With MS0, we obtain for a neutral vacancy on the tellurium sublattice (V_Te) (next to 3 Ga and 3 In) in trigonal GaGeInTe3 in P3m1, #156 (24-site supercell) a density of states within about 0.4 eV of the Fermi level of 0.372 states/eV per atom.
With GAM, we obtain for orthorhombic GePtSiTi2 in Pmc21, #26 a density of states within about 0.4 eV of the Fermi level of 0.639 states/eV per atom and an energy of mixing from Ti2PtSi2 and Ti2PtGe2 in the P4/mbm structure of 9.383 meV/atom.
Calculations on a substitutional aluminum impurity at the titanium site (Al_Ti) (3-fold site) in rhombohedral C5Ti8 in R-3m, #166 (1/16 substitution) with PBEsol yield a density of states within about 0.4 eV of the Fermi level of 0.482 states/eV per atom.
Calculations on a substitutional tungsten impurity at the molybdenum site (W_Mo) in rhombohedral Cr3FeMo2 in R-3m, #166 (1/8 substitution) with HSE06 yield a density of states within about 0.4 eV of the Fermi level of 0.747 states/eV per atom.
Calculations on hexagonal SnTi2 in P63/mmc, #194 with r²SCAN+SOC (remark: doubtful: the average over energy may be far from the value at the Fermi level itself, and can even change the other way) yield a density of states within about 0.4 eV of the Fermi level of 0.775 states/eV per atom.
With LDA, we obtain for orthorhombic AlNi2Pt2Si7 in Fmm2, #42 a density of states within about 0.4 eV of the Fermi level of 0.221 states/eV per atom.
With r²SCAN, we obtain for Nb substituting for Hf (site 1 of 2) in Hf4C2SbAs in P-6m2 (1 in 16) a density of states within about 0.4 eV of the Fermi level of 0.398 states/eV per atom.
With mBEEF, we obtain for tetragonal ordered Hf0.4Zr0.4Ti0.2N in I4mm, #107 a density of states within about 0.4 eV of the Fermi level of 0.357 states/eV per atom.
With r²SCAN, we obtain for Y substituting for Zr (site 3 of 3) in Zr5Ru in P4/mmm (1 in 20) a density of states within about 0.4 eV of the Fermi level of 1.079 states/eV per atom.
With PBEsol, we obtain for Pd2AgSe4 in I41/amd a density of states within about 0.4 eV of the Fermi level of 0.476 states/eV per atom.
Calculations on Ag3Zn2Al6 in R-3m with PBEsol yield a density of states within about 0.4 eV of the Fermi level of 0.336 states/eV per atom.
Calculations on a neutral vacancy on the sodium sublattice (V_Na) in cubic NaO4Ti2 in Fd-3m, #227 (28-site supercell) with r²SCAN yield a density of states within about 0.4 eV of the Fermi level of 0.315 states/eV per atom.
Calculations on orthorhombic CrNiP2Sr in F222, #22 with WC yield a density of states within about 0.4 eV of the Fermi level of 0.648 states/eV per atom.
With HSE12s+SOC, we obtain for monoclinic NbS5V in P21/m, #11 a density of states within about 0.4 eV of the Fermi level of 0.152 states/eV per atom.
Calculations on a neutral hydrogen interstitial (H_i) in tetragonal CuRh4Sb3Sr2 in P-4m2, #115 (30-site supercell) with r²SCAN yield a density of states within about 0.4 eV of the Fermi level of 0.602 states/eV per atom.
With r²SCAN+rVV10, we obtain for Mn substituting for Rh (12-fold site) in Rh3CuGa4 in C2/m (1 in 12) a density of states within about 0.4 eV of the Fermi level of 0.335 states/eV per atom, a spin polarisation near the Fermi level of 1.61 %, a net spin moment of the cell of 3.634 μB and a largest spin moment on one atom of 3.735 μB.